Within r2SCAN, In2B3Sb5 (R3m) is found to have a density of 5.935 g cm⁻³, a mean nearest-neighbour distance of 2.395 Å, a lattice constant a of 3.557 Å, a lattice parameter c of 66.71 Å and an avg. NN distance at the B site (4 neighbors) of 2.232 Å.

BaCaLaNbO6 (I-4) was studied in HISS, where its computed electronic band gap equals 5.74 eV.